Simulation summary

Compound, Space group, Method, Result
ZnMn3Cr8S16, R3m, r2SCAN meta-GGA, mean Bader charge (Zn) 0.98 e; mean Bader charge (Mn) 1.24 e; mean Bader charge (Cr) 1.43 e; mean Bader charge (S) -1.01 e
CuCo2(PO4)2, P-1, r2SCAN+U, field gradient Vzz (Cu) -9.25 ×10²¹ V/m²; field gradient's asymmetry (Cu) 0.09; quadrupole coupling size (Cu) 49.2 MHz; highest NQR line (Cu) 24.6 MHz; field gradient Vzz (Co) -7.08 ×10²¹ V/m²; field gradient's asymmetry (Co) 0.36
RbAcTiS₄, P2₁/m, r2SCAN+rVV10, electron mass (along b) 1.1 m_e; electron mass (along c) 2.7 m_e; electron mass (normal to the bc plane) 13 m_e
AlSbI₆, C2/m, r2SCAN+rVV10, field gradient Vzz (Al) -1.58 ×10²¹ V/m²; field gradient's asymmetry (Al) 0.11; quadrupole coupling size (Al) 5.61 MHz; highest NQR line (Al) 1.68 MHz; field gradient Vzz (Sb) 21.0 ×10²¹ V/m²; field gradient's asymmetry (Sb) 0.68
Ba2RuCuN, P4/mmm, r2SCAN+rVV10, states at the Fermi level per eV per atom of its element (Ba 5d) 0.46; states at the Fermi level per eV per atom of its element (Ru 4d) 0.58; states at the Fermi level per eV per atom of its element (Cu 3d) 0.030; states at the Fermi level per eV per atom of its element (N 2p) 0.21
ZrPd₂Al₃, P6/mmm, r2SCAN meta-GGA, nearest neighbours (Pd–Al) 2.56 Å; nearest neighbours (Zr–Pd) 3.03 Å
Mn₂Pd₃, I4/mmm, r2SCAN meta-GGA, calculated band gap 0.00 eV
Ba₆AuGa₂N, P2₁/c, r2SCAN meta-GGA, calculated band gap 0.00 eV
Ba₂NiPd₃Sb₄, P-4m2, r2SCAN meta-GGA, calculated band gap with spin-orbit coupling 0.00 eV
La₅CuAg₄, P4/mmm, r2SCAN meta-GGA, shear modulus 18.6 GPa; Young's modulus 50.0 GPa; Poisson ratio 0.35; density 7.30 g/cm³; hydrostatic bulk modulus 54.5 GPa; universal anisotropy index 0.23
Y₈P₄S₃, C2/m, r2SCAN meta-GGA, interband ε2 (0.5 eV) 39; interband ε2 (0.75 eV) 18; interband ε2 (1 eV) 18; interband ε2 (1.25 eV) 12; interband ε2 (1.5 eV) 7.1; interband ε2 (2 eV) 3.6
K3Ra2AmO6, C2/m, HSE06 hybrid DFT, calculated least direct gap 2.61 eV
Cu₂MnS₃, Fdd2, r2SCAN meta-GGA, resistivity times mean free path along worst axis 18.2 ×10⁻¹⁶ Ω m²; spin polarisation of current 100 %
Ti₂MoGa₃, Cmmm, r2SCAN meta-GGA, elastic constant (C11) 249 GPa; elastic constant (C12) 56.6 GPa; elastic constant (C13) 146 GPa; elastic constant (C22) 280 GPa; elastic constant (C23) 83.2 GPa; elastic constant (C33) 212 GPa
C₁₆H₁₃N₃O₃, R3, r2SCAN+rVV10, mean electron effective mass 3.20 m_e
Zr2Mn17, Cm, r2SCAN meta-GGA, states at the Fermi level 0.66 per eV per atom